Calculated properties

Q: What does optB88-vdW//rev-vdW-DF2 give for adsorbed Ni(CO) on Ni–Si-terminated NiSi(010) (lattice constants ordered b < a < c) (remark: the same calculation in rev-vdW-DF2 missed its lab check)?
A: The E_form using solid Ni and CH4, H2O and H2 gases as references is 0.59 eV.